Calculated properties

Task: estimate the DD-r2SCAN result for N on O's site next to a vacancy of O in HfSiO4 (I41/amd) (in its lowest form at each charge) (remark: the supercell may bias an open shell's anisotropy; not checked against measurements).
Answer: P_min (q = +2, EF at VBM), lowest principal value of the elastic dipole tensor Pij (P > 0 for expansion) -4.2 eV, intermediate principal value of the elastic dipole tensor (positive = expansive) for charge state +2, Fermi level at the VBM 4.3 eV and highest elastic dipole principal value for the defect with charge +2, Fermi level at the top of the valence band (expansion positive) 19.9 eV

Task: estimate the r2SCAN meta-GGA result for an O vacancy near the interface between amorphous Al₂O₃ and bixbyite In₂O₃(001), Al₂O₃ on top (3.0 Å into the amorphous Al2O3 from interface 1, at a site bonded to 3 Al, Fermi level at the VBM of bixbyite In2O3, against O2 molecules) (remark: one site in one model; not checked against measurements).
Answer: ΔHf (q = +1) 4.31 eV and ΔHf (q = 0) 6.44 eV

Q: What does binary-encounter-Bethe (BEB) theory on Hartree-Fock orbitals with an ωB97M-V threshold give for gaseous SiCl2(py) (name: dichloro(pyridine)silicon) (remark: this method missed its lab check)?
A: The peak electron-impact total ionization cross section (TICS) is 21.2 Å².

Task: estimate the HSE06 hybrid DFT result for tellurium on the oxygen site in wurtzite ZnO (No. 186) (net spin 1 μB at charge +1 and 0 μB at charge 0).
Answer: mass-weighted displacement ΔQ between charge states +1 and 0 2.64 amu^½ Å and maximum displacement of any atom between the q = +1 and q = 0 geometries 0.20 Å

Task: estimate the ωB97M-V with measured sublimation enthalpies result for the reaction Ru(dmpd)2(g) + 1/2 CH3OH(g) → Ru(s) + 2 Hdmpd(g) + 1/2 CO(g) (Hdmpd: 2,4-dimethyl-1,3-pentadiene, dmpd: 2,4-dimethylpentadienyl) (remark: this method missed its lab check).
Answer: ΔH_rxn(298 K) -1.00 eV

Q: What does DLPNO-CCSD(T)/CBS//B3LYP-D4 plus ωB97M-V/SMD solvation give for hydrolytic cleavage of the indium–phosphorus bond of the InP model compound In(OH)₂(H₂O)-PH₂ by H2O in an aqueous medium (3 further explicit waters, in pure water, hydrolysis) (remark: this method missed its lab check; includes the metal's uptake of water; the metal may hold too few waters)?
A: The free energy of the pre-reaction complex with respect to the isolated reactants at 25 °C is -0.8 kJ mol⁻¹ and the Gibbs energy ΔG of the post-reactive complex relative to the reactants at infinite separation (25 °C) is 24.9 kJ mol⁻¹.

Q: What does PBEsol ΔSCF on r2SCAN+rVV10 geometries give for a surface O atom (bonded to Ti, and to Mo of the adsorbate; 0.7 Å above the adsorbate-free surface's top heavy atom) beside reacted MoF6 (split into F4MoO (with O from the slab, on O and Ti) and 2 × F (on Ti)) on bare rutile TiO2(110) (coverage 0.87 per nm²) (remark: its lab check passed, but had no case like this; other products may be lower)?
A: The O 1s core ionization energy (relative to the vacuum level of the surface with no adsorbate, calibrated using one experimental peak) is 536.18 eV and the XPS chemical shift of O 1s from the substrate component is 0.06 eV.

Task: estimate the CCSD(T)//ωB97X-D3(BJ) result for the TaF₅ + H₂O dissociation channel of the isolated TaF₅(OH₂) molecule (remark: not checked against measurements).
Answer: dissociation energy at 0 K 0.91 eV

Task: estimate the r2SCAN meta-GGA result for a Zn atom (bonded to 4 O; to 5 O without the defect; 2.42 Å from the defect) at interstitial H (charge -1; as H on metal; nearest metals Zn at 1.6 Å, In at 1.9 Å, Zn at 2.4 Å, Zn at 2.5 Å and Ga at 2.9 Å) in amorphous phase of In-Ga-Zn-O with 2:1:3 cation stoichiometry (remark: such values missed their lab check; a learned potential made the glass; usually not the lowest form at this charge).
Answer: ⁶⁷Zn C_Q 20.7 MHz and electric-field-gradient (EFG) asymmetry η 0.48

Task: estimate the HSE06 ΔSCF on r2SCAN+rVV10 geometries result for an N atom (in C9H17HfN2; bonded to 2 C and Hf; one of 2 alike) of reacted HfCp(NMe2)3 (split into C9H17FHfN2 (with F from the slab, with no bond to the surface) and C2H6N (on Si)) on F/Si(100)-(2×1) (1 ML, one F per dimer atom) (coverage 0.85 per nm²) (remark: its lab check passed, but had no case like this; other products may be lower).
Answer: N 1s core ionization energy (relative to the vacuum level of the surface with no adsorbate, calibrated using one experimental peak) 403.47 eV

Q: What does B3LYP-D4/C-PCM with no outer waters give for [Cu(C₁₀H₈N₂)(H₂O)₂]+ in aqueous media (distorted tetrahedral, singlet, ligand bound by 2 ring N; ligand, in any protonation state: 2,2′-bipyridine)?
A: The internuclear distance between the most positively charged H and the O bonded to it is 0.970 Å, the E_ZPE is 544.0 kJ mol⁻¹ and the ligancy of Cu is 4.

Q: What does r2SCAN+rVV10 give for layered hexagonal (held flat) AlN with Zn on 16.7% of the cation sites and Ge on 16.7% of the cation sites (stress-free, one quasi-random Al32Zn8Ge8N48 cell)?
A: The effective coordination number of N is 4.3 and the mean bond length at N sites is 1.947 Å.

Task: estimate the RPBE result for Al diffusion along the coincidence interface of Cu(111) with N-terminated wurtzite AlN(000-1) (matched at 13:9 surface cells, rotated by 13.9°, AlN strained by -2.2% and -2.2%) (remark: the same calculation in r2SCAN missed its lab check; an idealized interface; the cell's two interfaces act on each other across the thin layer).
Answer: Em of the Al–vacancy complex on Cu sites, ∥ [1̄01] 1.40 eV, Em of the Al–vacancy complex on Cu sites, ∥ [12̄1] 1.40 eV, energy barrier for Al interstitial or interstitialcy migration along [1̄01] 0.70 eV and energy barrier for Al interstitial or interstitialcy migration along [12̄1] 0.70 eV

Task: estimate the rev-vdW-DF2 result for the band of the O-H stretch of weakly hydrogen-bonded OH bonded to Si (one mode per cell) at the reacting site after the step O-H* + HfCl4 → O-HfCl3* + HCl on alpha-quartz SiO₂(0001) carrying 9.7 geminal silanols per square nanometre (1.4 nm² cell) (remark: the product may have lower forms).
Answer: mean internuclear distance r of the bonds taking part in the stretch 0.976 Å

Task: estimate the r2SCAN+rVV10 result for a shorted capacitor of wurtzite AlN (0001) between Ru(0001) electrodes (8 cation planes thick, hcp Ru strained to fit the film, abrupt single-domain model, with 2/3 N added for each outermost cation at its top interface, polarized away from the top interface) (remark: not checked against measurements).
Answer: out-of-plane polarization ratio P_mid-film/P_bulk 103 %

Task: estimate the harmonic transition-state theory on optB88-vdW//rev-vdW-DF2 result for the reaction Si2H6* → 2 SiH3* on Co/Si-terminated CoSi(100) precovered with 1.3 iPr-amd per nm² (1.56 nm² cell, iPr-amd: N,N'-diisopropylacetamidinate) (remark: the same calculation in rev-vdW-DF2 missed its lab check on clean surfaces' barriers; the barrier may be too high, as the path starts above the reactants' lowest state).
Answer: log10 of the reverse reaction rate per site in s⁻¹ at unit coverages and 300 °C -1.2 and log10 of the reactive sticking coefficient at 300 °C, neglecting site blocking by the layer 0.0

Task: estimate the rev-vdW-DF2 result for a bilayer of ZrSSe (Se-Zr-S from the bottom) on SnSe2 midway between AbC AcB and AbC BaC stacking (sites lettered from the bottom, anions in capitals, strained to a common lattice) (remark: not checked against measurements).
Answer: electrostatic potential of the top vacuum region relative to the bottom one 23.3 mV

Q: What does r2SCAN + T-matrix and Boltzmann transport give for beryllium on the gallium site in ZnInGaO₄ (No. 160) (ordered model, charge +1, no free-carrier scattering, 1e20 defects/cm³, 300 K, relaxation-time approximation) (remark: this method missed its lab check on dopants that give free carriers; the defect's scattering is probably a little low; the real, disordered material conducts heat much less well)?
A: The phonon frequency f_50 at 50% of the accumulated κph is 1.3 THz and the MFP at the 50% point of the phonon thermal conductivity accumulation function is 220 nm.

Q: What does HSE06-D3//r2SCAN+rVV10 give for dicobalt hexacarbonyl tert-butylacetylene adsorbed on amorphous Al2O3 with 7.2 F per nm² (coverage 0.45 per nm², intact) (remark: not checked against measurements; one small patch, and a learned potential made the glass; the surface is metastable, as it has a lower form)?
A: The adsorption energy E_ads (negative = exothermic) is -1.30 eV.

Q: What does DD-r2SCAN give for carbon on the oxygen site complexed with an oxygen monovacancy in monoclinic Ga₂O₃ (on the O site with 3 Ga neighbours at a mean 1.91 Å and the O site with 4 Ga neighbours at a mean 2.01 Å, net spin 0 μB at charge +2 and 1 μB at charge +1, in a metastable form at charge +2) (remark: one charge is never the lowest (negative U))?
A: The mass-weighted displacement ΔQ between charge states +2 and +1 is 1.90 amu^½ Å and the maximum displacement of any atom between the q = +2 and q = +1 geometries is 0.11 Å.

Q: What does HSE06 hybrid DFT give for interstitial silicon in galena (PbS) (remark: a lower state may be missing; spin-orbit coupling matters here, and is left out; this method missed its lab check)?
A: The (4+/2+) charge transition level above the VBM is 0.63 eV and the (4+/2+) charge transition level below the CBM is 0.18 eV.

Task: estimate the PBEsol on HSE06 geometries result for iridium on the zirconium site in monoclinic ZrO₂ (No. 14) (charge 0, spin 1/2, about C1 symmetry, nucleus: Zr with 7 O at 2.05 to 2.26 Å, 3.2 Å from the atom with the most spin).
Answer: site spin magnetisation (Voronoi-cell integration) 0.004 electrons

Task: estimate the TASK result for Al replacing Si near the interface of SiO₂ on the polar Al₀.₂₅Ga₀.₇₅N surfaces (5.7 Å into the amorphous SiO2 from interface 2, the N face, (000-1), of Al0.25Ga0.75N against SiO2, at a site bonded to 4 O) (remark: one site in one model; the same calculation in HSE06 missed its lab check).
Answer: Et − Ev (0/-1), Al₀.₂₅Ga₀.₇₅N 0.20 eV

Task: estimate the harmonic transition-state theory on rev-vdW-DF2 result for the reaction NH* + O* → OH* + N* on Al/Cu-terminated θ-CuAl2(101) (remark: this method missed its lab check on barriers; the surface itself rearranges; a lower minimum than the products' lies just after the saddle).
Answer: log10 of the reverse reaction rate per site in s⁻¹ at unit coverages and 300 °C 7.4